First-principles data

Calculations on a neutral Hf-site vacancy (V_Hf) in a sheet of Hf2TiS6 (36 atoms per supercell) with PBEsol (remark: doubtful: the moment doesn't fit the electron count, so bands are partly filled on this k-mesh) yield a calculated maximum gap around the Fermi energy of 0.775 eV and a calculated occupied-unoccupied gap of 0.000 eV. With r2SCAN, we obtain for delafossite LaCuO2(11-20) in No. 166 (slab thickness = 7.7 Å) a valence band maximum below the vacuum level of 3.7 eV. Calculations on HfSeTe in No. 156 with PET-OMat-S (machine-learned potential) (remark: doubtful: it includes the strain energy of another functional's geometry) yield a formation energy of -1.1 eV atom⁻¹. With PBE, we obtain for the (110) surface of antifluorite K2O in Fm-3m (11.2 Å film) a valence band maximum below the vacuum level of 2.5 eV. Calculations on a 2D slab of PdTa2S5Se in No. 8 (1 ML) with PBE+D3(BJ) (remark: doubtful) yield a workfunction of 5.4 eV. With PBE, we obtain for the (001) surface of Nb5CN4 in I4/m (8.8 Å film) a workfunction of 3.3 eV. With PBEsol, we obtain for the (100) surface of MoSi2-type FeAl2 in I4/mmm (7.4 Å film) (remark: doubtful) a mean distance to the closest neighbouring atom of 2.466 Å, a separation of the film's two opposite outermost atomic planes of 6.018 Å and a min. internuclear distance of 2.402 Å. Calculations on Ga3B3As2N4 in No. 8 with PBEsol yield a highest Γ-point phonon frequency of the simulation cell of 925.6 1/cm. With PBE, we obtain for RhCuAl4(100) in No. 97 (slab thickness = 5.9 Å) (remark: doubtful: it includes the strain energy of another functional's geometry) a surface energy of 1.5 J/m^2. With SevenNet-0 (machine-learned potential), we obtain for the (001) surface of Co in Fm-3m (5.2 Å film) a surface energy of 2.5 J/m^2. When Co (Fm-3m) is measured, the mean surface energy is 2.282 J/m² (high temperature, near melting point). Calculations on Ga replacing Ta (Ga_Ta) in WTaS2Se2 in No. 187 (sublattice concentration 1/4) with LDA yield an electronic density of states near the Fermi level (within about 0.4 eV) of 0.315 states/eV per atom. Calculations on a neutral O-site vacancy (V_O) (next to 3 Al and 1 Mg) in MgCdAl4O8 in No. 216 (28-atom cell, μi = μi(pure element)) with r2SCAN (remark: doubtful) yield a defect formation energy of 7.3 eV.